Simulation summary

Q: What does r2SCAN give for AlC2Nb (P4/mmm)?
A: The density of states within about 0.2 eV of the Fermi energy is 0.209 states/eV per atom and the average Fermi velocity is 4.910 10⁵ m/s.

Q: What does PBEsol give for dinickel boride (I4/mcm) (+1% uniaxial strain along [001])?
A: The density of states within about 0.2 eV of the Fermi energy is 0.601 states/eV per atom, the E_strained − E_unstrained is 0.758 meV/atom and the σ_uniaxial (tensile > 0) is 2.891 GPa.

Task: estimate the r2SCAN-L result for LiMg2Ni (Fm-3m).
Answer: density of states within about 0.2 eV of the Fermi energy 0.478 states/eV per atom and average Fermi velocity 6.548 10⁵ m/s

Task: estimate the PBEsol result for Fe2NiSe4 (C2/m) (-1.5% biaxial strain in the (001) plane).
Answer: density of states within about 0.2 eV of the Fermi energy 0.763 states/eV per atom, spin polarization near the Fermi level 2.83 %, max. atomic spin moment ms 0.708 μB, E_strained − E_unstrained 4.316 meV/atom and mean in-plane normal stress in the tension-positive convention -3.056 GPa

Task: estimate the r2SCAN result for B4Fe2Mo (Immm).
Answer: density of states within about 0.2 eV of the Fermi energy 0.439 states/eV per atom, spin polarization near the Fermi level -30.97 % and max. atomic spin moment ms 1.399 μB

Q: What does rVV10 give for Co2Fe6NiPt (P4mm)?
A: The density of states within about 0.2 eV of the Fermi energy is 0.890 states/eV per atom, the spin polarization near the Fermi level is -38.91 % and the max. atomic spin moment ms is 2.789 μB.

Task: estimate the PBEsol result for Ag3Cd3Mg2 (P-6m2).
Answer: density of states within about 0.2 eV of the Fermi energy 0.300 states/eV per atom

Q: What does optB88-vdW give for Co2Mo4Ta3 (P-3m1)?
A: The density of states within about 0.2 eV of the Fermi energy is 1.049 states/eV per atom, the spin polarization near the Fermi level is 9.91 % and the max. atomic spin moment ms is 1.222 μB.